First-principles data

When CCHCHCCCH2CC adsorbed on Ir(211) is calculated with rev-vdW-DF2, the d(C_ads–Ir_surf), shortest is 1.89 Å and the d_max(C-C) within the adsorbate is 1.54 Å.